DFT results

Calculations on crystalline Zr3TiN4/a-HfO2 with DFT-r2SCAN (remark: a learned potential made the glass; this method failed its lab check) yield an effective work function of 3.466 eV.

Calculations on CoTi/a-ZrO2 with DFT-r2SCAN (remark: a learned potential made the glass; this method failed a lab check: effective work function on HfO₂) yield an effective work function of 3.864 eV.

With DFT-r2SCAN, we obtain for AuCr/a-SiO2 (remark: a learned potential made the glass) an effective work function of 4.322 eV, a work function of the parted electrode of 4.628 eV and a unrelaxed work of separation of 0.242 J/m².

Calculations on largely disordered Ca3Y on amorphous Al2O3 with 4.5 O/nm² between them with DFT-r2SCAN (remark: a learned potential made the glass; this method failed its lab check) yield an effective work function of 3.164 eV.

With DFT-r2SCAN, we obtain for crystalline PtRe/a-ZrO2 (remark: a learned potential made the glass; this method failed its lab check) an effective work function of 4.582 eV.

With DFT-r2SCAN, we obtain for largely disordered LaTi on amorphous Al2O3 (remark: a learned potential made the glass; this method failed its lab check) an effective work function of 3.454 eV.

Calculations on crystalline V3MoN4/a-HfO2, interfacial oxygen 4.5 nm⁻² with DFT-r2SCAN (remark: a learned potential made the glass; this method failed its lab check) yield an effective work function of 5.157 eV.

Calculations on largely disordered IrPb/a-HfO2, interfacial oxygen 4.5 nm⁻² with DFT-r2SCAN (remark: a learned potential made the glass; this method failed its lab check) yield an effective work function of 4.941 eV.